First-principles data

α-silicon nitride, -2.25% equibiaxial strain in (0001) / DFT (PBEsol) (remark: doubtful) / energy relative to the unstrained cell: 16.24 meV/atom
SnGe (Cm) / DFT (PBE) / shortest distance from Ge to its first shell of neighbours: 2.688 Å / longest distance from Ge to its first shell of neighbours: 3.342 Å
gallium aluminum antimonide Ga2Al3Sb5 (R3m) / PET-OMAD-S (machine-learned potential) / volume: 28.9 Å³/atom
lead titanium tin oxide Pb2TiSnO6 (I4mm), +1.5% equibiaxial strain in (001) / DFT (PBE) / strain normal to the (001) plane: -3.175 %
magnesium zinc oxide MgZnO2 (P3m1) / DFT (PBEsol) (remark: doubtful: it includes the strain energy of another functional's geometry) / energy relative to the Cm structure: 1.02 meV/atom
GeSi9 (I-4), with the lattice vectors of SnSi9 / DFT (PBE) / static dielectric constant: 13.7
NbWN2Cl2 (Cm) / PBE+D3(BJ) / lattice constant a: 11.16 Å / lattice constant b: 3.077 Å / lattice constant c: 5.334 Å / density: 6.897 g/cm³ / mean distance to the nearest neighbour: 2.183 Å / β of the conventional cell: 98.94 °
tungsten molybdenum nitride WMoN (P2/m), +1.5% shear deformation between [010] and [100] / DFT (r2SCAN) / density of states within about 0.2 eV of the Fermi level: 0.528 states/eV per atom / energy relative to the unstrained cell: 0.936 meV/atom / shear stress: 1.569 GPa
TiInN2 (C2/m), +1% uniaxial strain along [010] / MACE-MPA-0 (machine-learned potential) / energy relative to the unstrained cell: 0.786 meV/atom / uniaxial stress, positive in tension: 2.178 GPa
Fe2CoNi intermetallic (R-3m) / EAM (force field) / shear modulus (Hill average): 47.36 GPa / Young's modulus (Hill average): 128.4 GPa / elastic constant C11: 260.4 GPa / elastic constant C12: 108.6 GPa / elastic constant C13: 76.81 GPa / elastic constant C33: 287.1 GPa
cesium manganese phosphide CsMn2P2 (I4/mmm), +0.8% equibiaxial strain in (001) / DFT-LDA / magnetic moment: 0.72 μB/atom
scandium indium oxide ScIn3O6 (R3), -2% axial strain in the [11-20] direction / DFT (PBEsol) / electron effective mass: 0.27 m_e